DFT results

band alignment in G0W0 (on r2SCAN's bands) run on Mg5Se4S(105) surface (Immm, #71) finished: G0W0 ionization potential = 6.28 eV, electron affinity χ of the lowest-energy surface from G_0W_0 = 2.66 eV
band alignment in G0W0 (on r2SCAN's bands) run on rock-salt PbPo(100) surface, atoms: as cut, against: InP finished: G0W0 ionization potential = 5.09 eV, electron affinity χ at the G_0W_0 level = 4.36 eV, E_CBM − E_CBM(InP) at the G₀W₀ level = 0.17 eV, Ev(InP) − Ev at the G0W0 level = -0.89 eV, lower of the electron and hole barriers from InP (G0W0) = -0.89 eV
band alignment in G0W0 (on r2SCAN's bands) run on Mg3CdTe4(100) surface (P-4m2, #115), atoms: as cut finished: G0W0 ionization potential = 6.20 eV, electron affinity χ at the G_0W_0 level = 2.81 eV
band alignment in G0W0 (on r2SCAN's bands) run on Cs2HgGeTe4(100) surface (I-42m, #121) finished: G0W0 ionization potential = 5.94 eV, electron affinity χ at the G_0W_0 level = 4.47 eV
band alignment in G0W0 (on r2SCAN's bands) run on monoclinic InNbO4(010) surface finished: G0W0 ionization potential = 8.22 eV, electron affinity χ of the lowest-energy surface from G_0W_0 = 3.13 eV
band alignment in G0W0 (on r2SCAN's bands) run on CaGeO3 (Cmcm), (130) surface finished: G0W0 ionization potential = 6.51 eV, electron affinity χ of the lowest-energy surface from G_0W_0 = 1.18 eV
band alignment in G0W0 (on r2SCAN's bands) run on GaAl2P3(010) surface (Cc, #9) finished: G0W0 ionization potential = 6.55 eV, electron affinity χ of the lowest-energy surface from G_0W_0 = 3.97 eV
band alignment in G0W0 (on r2SCAN's bands) run on NaLiTe (Pnma), (100) surface (remark: about 0.9 eV more on a face of like energy) finished: G0W0 ionization potential = 4.74 eV, electron affinity χ of the lowest-energy surface from G_0W_0 = 0.55 eV
band alignment in G0W0 (on r2SCAN's bands) run on Cd4Te3Se (Pmm2), (010) surface finished: G0W0 ionization potential = 6.32 eV, electron affinity χ of the lowest-energy surface from G_0W_0 = 4.73 eV
band alignment in G0W0 (on r2SCAN's bands) run on Ag2HgSiSe2S2(100) surface (C2, #5) finished: G0W0 ionization potential = 5.98 eV, electron affinity χ of the lowest-energy surface from G_0W_0 = 4.49 eV
band alignment in G0W0 (on r2SCAN's bands) run on GaAlN2 (Pna21), (100) surface finished: G0W0 ionization potential = 7.40 eV, electron affinity χ of the lowest-energy surface from G_0W_0 = 2.46 eV
band alignment in G0W0 (on r2SCAN's bands) run on CdBe2Te3 (Fdd2), (010) surface finished: G0W0 ionization potential = 6.27 eV, electron affinity χ of the lowest-energy surface from G_0W_0 = 3.17 eV